First-principles data

ZnInGaO4 (R3m), B on In's site, ordered model, neutral, B relaxed off the site, like an interstitial beside a vacancy, 1e20 defects/cm³ by PBEsol (partly with r2SCAN force constants) + T-matrix and Boltzmann transport (remark: the same calculation in r2SCAN missed its lab check; the real, disordered material conducts heat much less well) → mean phonon-defect scattering rate (1.5 THz) 15 ns⁻¹